Calculated properties

As_2O≡Ga• defect near the interface of Al$_{2}$O$_{3}$ on cation-ended In$_{0.5}$Ga$_{0.5}$As(001), 0.5 Å into the In0.5Ga0.5As from interface 2, the lower cation-terminated (001) face of In0.5Ga0.5As against Al2O3, total charge 0, reaction: among the atoms of Ga-H + H′2, a step that breaks In-H and H-H and forms Ga-H, In-O and H-H by r2SCAN (remark: one path at one site in one model; the reactants have a lower arrangement; not checked against measurements) → ΔE = E$_{final}$ − E$_{initial}$ -0.49 eV
O vacancy in the near-interface region of Al-doped HfO$_{2}$/SiO$_{2}$ on Si(001), 0.8 Å into the amorphous SiO2 from interface 2, the first interface of SiO2 with HfO2, total charge +1, reaction: among the atoms of Si-H-Si, a step that breaks Si-H, O-Si and Hf-O and forms Si-Si, O-Hf, O-Hf, O-H, O-Hf and O-Al by r2SCAN (remark: one path at one site in one model; the products have a lower arrangement; the start differs between HSE06 and r2SCAN; not checked against measurements) → ΔE = E$_{final}$ − E$_{initial}$ 0.42 eV
a Ge dangling bond (backed by three Si) near the interface of SiO2 on relaxed Si0.75Ge0.25(001), 0.5 Å into the Si0.75Ge0.25 from interface 2, total charge 0, reaction: Ge-H → bare Ge + H in a nearby bond by HISS (remark: one path at one site in one model; the products have a lower arrangement; the same calculation in HSE06 missed its lab check) → ΔE = E$_{final}$ − E$_{initial}$ 2.21 eV
a regular O atom near the interface of HfO2 on Si(001), 0.0 Å into the Si from interface 1, the upper (001) face of Si against HfO2, total charge +1, reaction: H in a bond of the channel → H on the interface's O by HSE06 (remark: one path at one site in one model; an end point may not be fully relaxed; the path dips below its start; the products have a lower arrangement; not checked against measurements) → ΔE = E$_{final}$ − E$_{initial}$ 0.90 eV
N vacancy near the interface of a Si$_{3}$N$_{4}$ layer on the polar faces of Al$_{0.25}$Ga$_{0.75}$N, 5.3 Å into the amorphous Si3N4 from interface 2, the N face, (000-1), of Al0.25Ga0.75N against Si3N4, total charge +2, reaction: H in the N vacancy → the vacancy + H on a nearby anion by HISS (remark: one path at one site in one model; the products have a lower arrangement; not checked against measurements) → ΔE = E$_{final}$ − E$_{initial}$ 0.37 eV
an As dangling bond (backed by two Ga and one As) near the interface of Al2O3 on As-terminated GaAs(001), 1.2 Å into the GaAs from interface 1, the upper As-terminated (001) face of GaAs against Al2O3, total charge 0, reaction: among the atoms of As• + HCl, a step that breaks Cl-H and forms As-H by r2SCAN+rVV10 (remark: one path at one site in one model; not checked against measurements) → ΔE = E$_{final}$ − E$_{initial}$ -1.73 eV
•Ge≡Ge3 defect near the HfO$_{2}$/Ge(001) interface, 0.6 Å into the Ge from interface 1, the upper (001) face of Ge against HfO2, total charge 0, reaction: Ge-H → bare Ge + H in a nearby bond by RPBE (remark: one path at one site in one model; not checked against measurements) → ΔE = E$_{final}$ − E$_{initial}$ 0.92 eV
Si dangling bond back-bonded to two C and one O near the SiO$_{2}$/3C-SiC(001) interface, 0.8 Å into the 3C-SiC from interface 1, total charge +1, reaction: Si-H + H in a bond of the channel → bare Si + H2 by r2SCAN (remark: one path at one site in one model; the bonds that change differ from those named; the same calculation in HSE06 missed its lab check) → ΔE = E$_{final}$ − E$_{initial}$ 0.05 eV